MnC2O6 in R-3, sheet, 4 layers by r2SCAN+rVV10 → mean distance to the closest neighbouring atom 1.349 Å, vertical distance between the top and bottom atoms 17.27 Å, mean interlayer distance 5.027 Å
TiSn2S2Se4 in C2/m, 2D slab, 1 monolayer by HSE06+D3 → mean distance to the closest neighbouring atom 2.570 Å, vertical distance between the top and bottom atoms 3.124 Å, a-axis lattice constant 3.669 Å, unit-cell parameter b 19.26 Å
Ti3RuZn2(110) surface in P4/mmm, 10.9 Å thick by r²SCAN → mean distance to the closest neighbouring atom 2.629 Å, film thickness (nucleus to nucleus) 8.880 Å, shortest interatomic distance 2.510 Å
MgCd2STe2 in P3m1, (11-20) surface, 11.0 Å film by HSE → mean distance to the closest neighbouring atom 2.638 Å, film thickness (nucleus to nucleus) 9.751 Å, shortest interatomic distance 2.465 Å
La3Co2Si2N3(100) surface in I4/mmm, 3.8 Å thick by r²SCAN → mean distance to the closest neighbouring atom 2.089 Å, film thickness (nucleus to nucleus) 2.979 Å, shortest interatomic distance 1.772 Å
Ti5WMn4(110) surface in P4/mmm, 4.2 Å thick by GGA-PBEsol → mean distance to the closest neighbouring atom 2.353 Å, film thickness (nucleus to nucleus) 2.409 Å, shortest interatomic distance 2.261 Å
Nb5Ga3, (101) film, about 11 Å thick, with Hf for the outermost Nb by GGA-PBEsol → mean distance to the closest neighbouring atom 2.645 Å, vertical distance between the top and bottom atoms 10.26 Å, nearest-neighbour separation between a substitutional atom and the host film 2.717 Å
Ti2Fe in I4/mmm, (001) surface, 9.4 Å film by r²SCAN (remark: doubtful) → mean distance to the closest neighbouring atom 2.525 Å, film thickness (nucleus to nucleus) 7.632 Å, shortest interatomic distance 2.475 Å
Rh3Cu in I4/mmm, (100) surface, 7.5 Å film by r²SCAN → mean distance to the closest neighbouring atom 2.601 Å, film thickness (nucleus to nucleus) 5.623 Å, shortest interatomic distance 2.591 Å
Pu(010) surface in Fddd, 4.1 Å thick by r²SCAN → mean distance to the closest neighbouring atom 2.322 Å, film thickness (nucleus to nucleus) 2.555 Å, shortest interatomic distance 2.322 Å
CaIr2O6(11-20) surface in P-31m, 10.5 Å thick by r²SCAN → mean distance to the closest neighbouring atom 1.953 Å, film thickness (nucleus to nucleus) 9.708 Å, shortest interatomic distance 1.793 Å
LaNiO3 in C2/c, (010) surface, 5.4 Å film by GGA-PBEsol → mean distance to the closest neighbouring atom 1.959 Å, film thickness (nucleus to nucleus) 4.713 Å, shortest interatomic distance 1.836 Å
La2Al2Se(11-20) surface in R-3m, 8.7 Å thick by r²SCAN → mean distance to the closest neighbouring atom 2.848 Å, film thickness (nucleus to nucleus) 6.732 Å, shortest interatomic distance 2.569 Å
CaZn(11-20) surface in R-3m, 4.3 Å thick by r²SCAN → mean distance to the closest neighbouring atom 2.765 Å, film thickness (nucleus to nucleus) 2.138 Å, shortest interatomic distance 2.487 Å
Mg3Pd, thin film exposing the (11-20) face, ≈12 Å thick, Mg → Li substitution at the outermost Mg sites by GGA-PBEsol → mean distance to the closest neighbouring atom 2.644 Å, vertical distance between the top and bottom atoms 9.214 Å, nearest-neighbour separation between a substitutional atom and the host film 2.620 Å
CaY2As2(100) surface in P4/mbm, 3.9 Å thick by r²SCAN → mean distance to the closest neighbouring atom 2.830 Å, film thickness (nucleus to nucleus) 2.700 Å, shortest interatomic distance 2.823 Å